| crystal | system | method | remark | result |
|---|---|---|---|---|
| CH₃N(CH₂)CH₃* + O* -> CH₃N(CH)CH₃* + OH* on Ru (0001) | - | harmonic transition-state theory on RPBE//rev-vdW-DF2 | - | log10 of the forward rate constant in s⁻¹ (200 °C, per site at unit coverages) -1.1; log10 of the forward rate constant in s⁻¹ (300 °C, per site at unit coverages) 1.4; log10 of the forward rate constant in s⁻¹ (400 °C, per site at unit coverages) 3.2; log10 of the backward rate constant in s⁻¹ (300 °C, per site at unit coverages) 4.6 |
| reaction Mo(Cp)* + O* → Mo* + cyclo[CH(O)CHCHCHCH]* on Mo(111) | - | harmonic transition-state theory on optB88-vdW//rev-vdW-DF2 | the same calculation in rev-vdW-DF2 missed its lab check on barriers; a lower path, on which other bonds change too, may exist; only an estimate, as no saddle converged | log10 of the forward rate constant in s⁻¹ (200 °C, per site at unit coverages) -21.9; log10 of the forward rate constant in s⁻¹ (300 °C, per site at unit coverages) -15.9; log10 of the forward rate constant in s⁻¹ (400 °C, per site at unit coverages) -11.6; log10 of the backward rate constant in s⁻¹ (300 °C, per site at unit coverages) 2.0 |
| reaction CH* → C* + H* on Si-terminated tetragonal WSi2(112) | - | harmonic transition-state theory on r²SCAN+rVV10//rev-vdW-DF2 | the same calculation in rev-vdW-DF2 missed its lab check on barriers; the surface itself rearranges | log10 of the forward rate constant in s⁻¹ (200 °C) -7.0; log10 of the forward rate constant in s⁻¹ (300 °C) -3.5; log10 of the forward rate constant in s⁻¹ (400 °C) -1.0; log10 of the backward rate constant in s⁻¹ (300 °C, per site at unit coverages) 3.4 |
| the reaction HF* + O* → OH* + F* on Ir(111) | - | harmonic transition-state theory on RPBE//rev-vdW-DF2 | - | log10 of the forward rate constant in s⁻¹ (200 °C, per site at unit coverages) 7.2; log10 of the forward rate constant in s⁻¹ (300 °C, per site at unit coverages) 7.7; log10 of the forward rate constant in s⁻¹ (400 °C, per site at unit coverages) 8.1 |
| Co(CO)₂(NO)* fragmentation step giving Co(CO)₂* + NO* on a CoSi₂(110) slab with an Co/Si mixed termination | - | harmonic transition-state theory on optB88-vdW//rev-vdW-DF2 | the same calculation in rev-vdW-DF2 missed its lab check on barriers | log10 of the forward rate constant in s⁻¹ (200 °C) 8.5; log10 of the forward rate constant in s⁻¹ (300 °C) 9.3; log10 of the forward rate constant in s⁻¹ (400 °C) 9.9; log10 of the backward rate constant in s⁻¹ (300 °C, per site at unit coverages) 7.0 |
| reaction TiCpCl* → TiCl* + (Cp)* on Al-terminated Al3Ti(110) | - | harmonic transition-state theory on r²SCAN+rVV10//rev-vdW-DF2 | the same calculation in rev-vdW-DF2 missed its lab check on barriers; only an estimate, as no saddle converged | log10 of the forward rate constant in s⁻¹ (200 °C) -3.0; log10 of the forward rate constant in s⁻¹ (300 °C) -0.2; log10 of the forward rate constant in s⁻¹ (400 °C) 1.8; log10 of the backward rate constant in s⁻¹ (300 °C, per site at unit coverages) 8.3 |
| loss of one H atom from adsorbed CH₃ to the surface, forming CH₂* and H*, on Al-terminated RuAl(100) | - | harmonic transition-state theory on r²SCAN+rVV10//rev-vdW-DF2 | the same calculation in rev-vdW-DF2 missed its lab check on barriers | log10 of the forward rate constant in s⁻¹ (200 °C) -7.7; log10 of the forward rate constant in s⁻¹ (300 °C) -4.3; log10 of the forward rate constant in s⁻¹ (400 °C) -1.8; log10 of the backward rate constant in s⁻¹ (300 °C, per site at unit coverages) 4.8 |
| reaction Si2H6* → 2 SiH3* on Si-terminated C49-TiSi2(021) (axes a < c < b) | - | harmonic transition-state theory on rev-vdW-DF2 | this method missed its lab check on barriers; the path may rise further; only an estimate, as no saddle converged; further bonds break past the saddle | log10 of the forward rate constant in s⁻¹ (200 °C) 10.5; log10 of the forward rate constant in s⁻¹ (300 °C) 10.8; log10 of the forward rate constant in s⁻¹ (400 °C) 11.1; log10 of the backward rate constant in s⁻¹ (300 °C, per site at unit coverages) -2.1; log10 of the reaction probability per collision from the gas (300 °C) -2.0 |
| Ru(PF₃)₂* ⟶ Ru(PF₃)* + PF₃* dissociation on the mixed Ru/Si-terminated (110) facet of RuSi (CsCl type) | - | harmonic transition-state theory on optB88-vdW//rev-vdW-DF2 | the same calculation in rev-vdW-DF2 missed its lab check on barriers; an earlier saddle may be higher | log10 of the forward rate constant in s⁻¹ (200 °C) -0.4; log10 of the forward rate constant in s⁻¹ (300 °C) 1.9; log10 of the forward rate constant in s⁻¹ (400 °C) 3.5; log10 of the backward rate constant in s⁻¹ (300 °C, per site at unit coverages) 4.6 |
| CH₂CCHC* → CHCCHC* + H* on the Ni/Si-terminated NiSi(010) surface (lattice parameters b < a < c) | - | harmonic transition-state theory on RPBE//rev-vdW-DF2 | the surface itself rearranges | log10 of the forward rate constant in s⁻¹ (200 °C) 0.9; log10 of the forward rate constant in s⁻¹ (300 °C) 3.0; log10 of the forward rate constant in s⁻¹ (400 °C) 4.6; log10 of the backward rate constant in s⁻¹ (300 °C, per site at unit coverages) 8.0 |
| reaction Al(CH3)(Cp)* → Al(Cp)* + CH3* on Al-terminated θ-CuAl2(001) | - | harmonic transition-state theory on rev-vdW-DF2 | this method missed its lab check on barriers; a bond is so stretched that an adsorbate may be little more than its pieces; the barrier may be far too high, as the path may not begin at the reactant's lowest pose; the path may not begin at the reactant's pose | log10 of the forward rate constant in s⁻¹ (200 °C) 8.3; log10 of the forward rate constant in s⁻¹ (300 °C) 9.3; log10 of the forward rate constant in s⁻¹ (400 °C) 10.0 |
| the reaction AlH(acac)* → AlH* + acac* on Ni(111) | acac: acetylacetonate | harmonic transition-state theory on r²SCAN+rVV10//rev-vdW-DF2 | the same calculation in rev-vdW-DF2 missed its lab check on barriers; only an estimate, as no saddle converged; further bonds break past the saddle | log10 of the forward rate constant in s⁻¹ (200 °C) -7.4; log10 of the forward rate constant in s⁻¹ (300 °C) -4.0; log10 of the forward rate constant in s⁻¹ (400 °C) -1.7; log10 of the backward rate constant in s⁻¹ (300 °C, per site at unit coverages) 6.6 |
| MoO₂(NH₂)* → MoO₂(NH)* + H* on the Mo/N-terminated β-Mo₂N(001) surface | - | harmonic transition-state theory on optB88-vdW//rev-vdW-DF2 | the same calculation in rev-vdW-DF2 missed its lab check on barriers | log10 of the forward rate constant in s⁻¹ (200 °C) 1.1; log10 of the forward rate constant in s⁻¹ (300 °C) 3.2; log10 of the forward rate constant in s⁻¹ (400 °C) 4.8; log10 of the backward rate constant in s⁻¹ (300 °C, per site at unit coverages) 2.8 |
| decomposition of chemisorbed or physisorbed CHCCCHCHC to surface-bound CCHCHCCC and H on Al/Ir-terminated IrAl(110) | - | harmonic transition-state theory on r²SCAN+rVV10//rev-vdW-DF2 | the same calculation in rev-vdW-DF2 missed its lab check on barriers | log10 of the forward rate constant in s⁻¹ (200 °C) 4.7; log10 of the forward rate constant in s⁻¹ (300 °C) 6.2; log10 of the forward rate constant in s⁻¹ (400 °C) 7.3; log10 of the backward rate constant in s⁻¹ (300 °C, per site at unit coverages) 3.7 |
| reaction TiI* + H* → Ti* + HI* on Al-terminated γ-TiAl(110) | - | harmonic transition-state theory on optB88-vdW//rev-vdW-DF2 | the same calculation in rev-vdW-DF2 missed its lab check on barriers; no saddle was found on the path | log10 of the forward rate constant in s⁻¹ (200 °C, per site at unit coverages) -13.4; log10 of the forward rate constant in s⁻¹ (300 °C, per site at unit coverages) -8.5; log10 of the forward rate constant in s⁻¹ (400 °C, per site at unit coverages) -5.1 |
| the reaction Sc(CH3CH(CH2)CH3)Br2* + H* → ScBr2* + CH3CH(CH3)CH3* on Al/Sc-terminated Al3Sc(111) | - | harmonic transition-state theory on optB88-vdW//rev-vdW-DF2 | the same calculation in rev-vdW-DF2 missed its lab check on barriers; the saddle is only one stage's, and another may be higher; DFT didn't follow the whole path | log10 of the forward rate constant in s⁻¹ (200 °C, per site at unit coverages) 4.8; log10 of the forward rate constant in s⁻¹ (300 °C, per site at unit coverages) 6.2; log10 of the forward rate constant in s⁻¹ (400 °C, per site at unit coverages) 7.3; log10 of the backward rate constant in s⁻¹ (300 °C, per site at unit coverages) 6.6 |